DFT results

AgAu3In2Pd6 (Cm) by PBEsol => average nearest-neighbor distance at the 12-coordinate In site 2.838 Å
AgAu2In (C2/m) by PBEsol => average nearest-neighbor distance at the 12-coordinate In site 2.932 Å